Simulation summary

With RPBE, we obtain for interstitial sulfur (S_i) in Al2Cu (I4/mcm, tetragonal) (remark: not checked against measurements) a formation energy relative to that of S's most stable site (extreme Cu-rich limit, where a native defect costs no energy) of 0.15 eV, a formation energy relative to that of S's most stable site (extreme Al-rich limit, where a native defect costs no energy) of 0.00 eV and a formation energy relative to that of S's most stable site (chemical potentials midway between their two extremes) of 0.00 eV.